alpha-quartz SiO2 [P3221], Ga on Si's site next to Zr on Si's site, net spin 2 μB at charge +1 and 1 μB at charge 0, in a metastable form at charge +1 / DD-r²SCAN (remark: the same atoms are lower as another defect) / (1+/0) donor level above the valence band 1.82 eV / (1+/0) donor level below the conduction band 8.76 eV
cubic ordered ZnSe$_{0.25}$S$_{0.75}$ [P$\bar{4}$3m], point defect Zr$_{Zn}$, an ordered alloy / r²SCAN with HSE06 band edges (remark: less sure for a partly filled d or f shell; the host's gap may be too narrow) / (2+/1+) double donor level above the valence band 1.63 eV / (2+/1+) double donor level below the conduction band 1.40 eV / (1+/0) donor level above the valence band 2.52 eV / (1+/0) donor level below the conduction band 0.52 eV
α-Al2O3 [R-3c], Si on Al's site, net spin 1 μB at charge 0 and 0 μB at charge -1, in a metastable form at charge 0 / HISS (remark: it has rearranged away from the named sites; one charge is never the lowest (negative U); this method missed its lab check) / (0/1−) acceptor level above the valence band 6.48 eV / (0/1−) acceptor level below the conduction band 2.96 eV
monoclinic BiSbTe$_{3}$ [P2/m], point defect Hf$_{Sb}$, an ordered alloy / HSE06 + a hydrogenic model with r²SCAN's band mass (remark: an unsure finite-size correction; spin-orbit coupling matters here, and is left out; less sure for a partly filled d or f shell; this method missed its lab check) / (1+/0) donor level above the valence band 0.63 eV / (1+/0) donor level below the conduction band 0.00 eV